Computed values

The reaction H2O(g) → OH* + H* (dissociative adsorption; OH goes to the Si adatom and H to the Si rest atom) at an adatom and the nearest rest atom (bare Si and bare Si) on clean Si(111)-2×2 with adatoms (periodic cell with a 1.54 nm² cross section) was studied in r2SCAN+rVV10, where its TS bond length of the new O-Si bond equals 1.89 Å, its TS bond length of the new H-Si bond equals 1.94 Å, its TS bond length of the scissile O-H bond equals 1.18 Å and its lower bound on the imaginary barrier frequency ω‡ equals 765 cm^-1.
Within r2SCAN+rVV10, the reaction Mo(CO)6 → MoC6O6(NH2)* (in which the surface's Si-N bond parts, with what it took from the surface in brackets) on amorphous Si3N4 with 4.3 NH2 and 4.3 NH per nm² (1.16 nm² cell) (remark: one patch of a glass that a learned potential made; the slab has a lower form) is found to have a d_TS(O–Si) of the bond formed in the reaction of 1.87 Å, a d_TS(C–N) of the bond formed in the reaction of 1.46 Å, a d_TS(Si–N) of the bond cleaved in the reaction of 2.18 Å and a minimum possible magnitude of the transition state's imaginary frequency of 187 cm^-1.